Computed values

dolomite CaMgC2O6 (R-3) (+1.5% uniaxial strain along [0001], other dimensions held) was studied in vdW-DF3-opt1, where its E(ε) − E(0) equals 0.678 meV per atom and its longitudinal stress in uniaxial tension (+) or compression (−) equals 1.669 GPa. ZnSnBi2 (I-42d) (-1.5% uniaxial deformation along [001]) was studied in hybrid DFT (HSE06), where its E(ε) − E(0) equals 0.897 meV per atom and its longitudinal stress in uniaxial tension (+) or compression (−) equals -0.545 GPa. Within PET-MAD-S 1.6 (machine-learned potential), ordered AlP0.25As0.5Sb0.25 (R3m) (+1% uniaxial deformation along [0001]) is found to have an E(ε) − E(0) of 0.839 meV per atom and a longitudinal stress in uniaxial tension (+) or compression (−) of 1.162 GPa. Within DFT (r2SCAN), Mg2CdZn3Te6 (P3m1) (+0.8% biaxial strain in the (0001) plane) is found to have an E(ε) − E(0) of 1.023 meV per atom and a direction-averaged in-plane stress σip (positive for tension) of 0.644 GPa. AgMg2GaO4 (I-42m) (+3.38% shear strain between [001] and [100]) was studied in DFT-PBEsol, where its E(ε) − E(0) equals 2.253 meV per atom and its shearing stress equals 1.702 GPa. ordered CdS0.5Se0.25Te0.25 (R3m) (uniaxial [1-100] strain of +1.5%, laterally clamped) was studied in DFT-PBEsol, where its E(ε) − E(0) equals 1.461 meV per atom and its longitudinal stress in uniaxial tension (+) or compression (−) equals 1.127 GPa. CdBe3S3Se (Pmm2) (+3% uniaxial deformation along [100]) was studied in DFT (r2SCAN), where its E(ε) − E(0) equals 5.674 meV per atom and its longitudinal stress in uniaxial tension (+) or compression (−) equals 3.393 GPa. orthorhombic MgSiN2 (Pna21) (+1.5% biaxial strain in the (100) plane) was studied in DFT-PBEsol, where its E(ε) − E(0) equals 5.097 meV per atom and its direction-averaged in-plane stress σip (positive for tension) equals 5.048 GPa.